First-principles data

crystal & space group & case & theory & remark & result \\
\hline
pseudomorphic Rh on Pd(110) & - & - & r2SCAN+rVV10 & this method missed its lab check on wetting; the slab's magnetism may be an artefact & energy change per atom on transferring metal from its unstrained bulk to monolayer 2 0.08 eV; energy change per atom on transferring metal from its unstrained bulk to monolayer 3 0.14 eV; energy per atom for the first ML to go subsurface, under the outermost substrate layer -0.27 eV \\
monoclinic zirconium oxide & No. 14 & La$_{\mathrm{Zr}}$ center, charge +1, spin 1, about C1 symmetry, nucleus: O with 2 Zr at 2.05 to 2.24 Å, 1 O at 2.29 Å and 1 La at 2.36 Å, with the most spin, mean of 2 alike & DFT-HSE06 & a lower, rearranged state exists & Fermi contact hyperfine coupling a$_{iso}$ of ¹⁷O -30.3 MHz; electron–nuclear dipolar coupling constant T for ¹⁷O (A∥ = A$_{iso}$ + 2T) -40.2 MHz; eQV_zz/h at the ¹⁷O nucleus -8.56 MHz; electric field gradient asymmetry parameter 0.18; local spin population from Voronoi analysis 0.501 electrons; s-projected spin magnetization within the atom's PAW sphere 0.011 electrons \\
CH$_{3}$CHO/W(110) & - & - & r2SCAN+rVV10//rev-vdW-DF2 & the same calculation in rev-vdW-DF2 missed its lab check & energy of adsorption (negative = exothermic) -2.58 eV; formation energy E$_{f}$ with respect to gaseous CH$_{4}$, H$_{2}$O and H$_{2}$ 0.29 eV \\
SiMe3Cl adsorbed on fluorinated β-Ga2O3(010), with 2.9 terminal F and 8.7 bridging F per nm² & - & molecularly adsorbed at 0.73 per nm² & ωB97M-V//r2SCAN+rVV10 & not checked against measurements; the surface is metastable, as it has a lower form; at best metastable, as a reacted form is lower in r2SCAN+rVV10 & adsorption energy, defined as E(adsorbate/surface) − E(surface) − E(free adsorbate) -1.03 eV \\
Σ39 (111) twist grain boundary in fcc Rh & - & - & DFT-r2SCAN & not checked against measurements & W$_{sep}$ (work of separation) 3.86 J/m^2 \\
amorphous Al2O3 with 7.2 F per nm² & - & reaction Al(NMe2)2* + F* + Ga(NMe2)3(g) → Al(NMe2)3* + GaF(NMe2)2(g) at a top Al atom (originally bonded to 2 O and 2 F), 1.11 nm² cell & RPBE//r2SCAN+rVV10 & not checked against measurements; a state may be metastable; one patch of a glass that a learned potential made; the surface is metastable, as it has a lower form & ΔE$_{uptake}$ of the ligand 1.04 eV \\
one Ti atom on suspended graphene with a C mono-vacancy under 4% tensile biaxial strain & - & - & rev-vdW-DF2 on r2SCAN+rVV10 geometries & not checked against measurements; the saddle is unconfirmed; leaving the opening costs more & out-of-plane migration barrier through the layer from the landing site 2.92 eV \\
antipolar orthorhombic (Pbca) Hf$_{0.5}$Zr$_{0.5}$O$_{2}$ doped with 18.8 cat.% Yb, charge-compensated by oxygen vacancies on 4.69% of the O sites & - & relaxed lattice parameters and positions (zero stress), one Hf$_{13}$Zr$_{13}$Yb$_{6}$O$_{61}$ SQS, no configurational averaging & DFT-PBEsol & not checked against measurements; a more distorted form of the stress-free antipolar phase is lower; 4f levels left out & computed energy band gap (counting any defect levels) 3.73 eV \\
Si$_{28}$B$_{24}$N$_{54}$C$_{8}$H$_{10}$ model of amorphous SiBCN with 8 at.% hydrogen & - & reaction B-C + NH3 → B-NH2 + H-C of one molecule with one B-C bond, one representative bond, d(B–C) = 1.62 Å, attacked B bound to 2 N + 1 C, leaving C to 3 B + 1 Si, angles to the bond at C = 104°, 113°, 133° & r2SCAN+rVV10 & barely checked against measurements; the glass is a bond-switching model; other bonds change too; this glass's gap and easiest reactions may be those of defects; probably about 0.2 eV too low, to judge by coupled cluster on molecules; includes the molecule's move from another atom, where it may react more easily & activation energy relative to the molecule's lowest-energy state next to the bond 2.91 eV \\
Ga vacancy near the interface of Al2O3 on GaN(0001) & - & d = 6.1 Å from interface 1 into GaN, (0001) Ga-face of GaN abutting Al$_{2}$O$_{3}$, NN: 4 N & TASK & one site in one model; the defect moves or rebonds away from this site; not converged with the cell's size; the same calculation in HSE06 missed its lab check & effective U for charge state +3 0.62 eV \\
IrO$_{2}$ (iridium(IV) oxide) & No. 136 & Ru diffusion via vacancies, on the Ir sublattice, in a pair with one Ir vacancy & RPBE on r2SCAN geometries & not checked against measurements & solute–vacancy binding energy (positive = attractive) 0.04 eV \\
clean Cu(111) surface & - & reaction HfCl4 → HfCl3* + Cl* at a full inhibitor layer of 1,2,4-triazole (bound by triazole → C2H2N3* + ½ H2; 5.4 per nm²), surface cell area 1.48 nm² & rev-vdW-DF2//r2SCAN+rVV10 & not checked against measurements; the inhibitors move aside, over an unknown barrier & reaction energy to the adsorbed products, relative to the separated reactants -1.65 eV \\
beta-trisilicon tetranitride & No. 176 & Ti$_{\mathrm{Si}}$-H$_{\mathrm{i}}$ associate, charge -2, spin 1/2, about Cs symmetry, nucleus: N with 2 Si at 1.69 Å and 1 Ti at 2.07 Å, 2.07 Å from the atom with the most spin & DD-PBE0 on HSE06 geometries & - & isotropic hyperfine parameter A$_{iso}$ of ¹⁴N -5.63 MHz; axial part b of the ¹⁴N hyperfine interaction (A∥ = a$_{iso}$ + 2b) -0.53 MHz; ¹⁴N nuclear quadrupole coupling constant 1.42 MHz; local spin population from Voronoi analysis 0.020 electrons \\
(010) 180° DW in polar Pca21-phase HfO$_{2}$ & - & tetragonal-like pattern retained with a half-cell shift of the polar layers, biaxial strain of -1% normal to the polar axis & DFT-PBEsol & not checked against measurements & domain-wall energy 396.2 mJ/m²; barrier for the whole wall to move one step, with oxygen staying in its cation tetrahedron 126.3 mJ/m²; polarisation change across the wall, with oxygen remaining in its cation tetrahedron 114.8 μC/cm2 \\
RuO(cymene) adsorbed on Ru(10-15) & - & cymene: p-cymene & r2SCAN+rVV10//rev-vdW-DF2 & the same calculation in rev-vdW-DF2 missed its lab check; a bond is so stretched that an adsorbate may be little more than its pieces & reaction energy to form it from solid ruthenium and gaseous CH$_{4}$, H$_{2}$O and H$_{2}$ 6.53 eV \\
anatase TiO2 with 1 Ba for Ti and 2 interstitial H in 16 formula units & - & lowest arrangement found, stress-free, space group C2, the ideal anatase cell's axes a ≤ b & DFT (LDA) & the same calculation in r2SCAN+rVV10 missed its lab check & soft-mode frequency along the a axis 258 cm^-1; soft-mode frequency (E ∥ b) 258 cm^-1; soft-mode frequency along the c axis 343 cm^-1; soft-mode fraction of the ionic dielectric tensor component ε$_{ion}$,aa 0.19; soft-mode share of the b-axis lattice permittivity 0.19; soft-mode fraction of the ionic dielectric tensor component ε$_{ion}$,cc 0.14 \\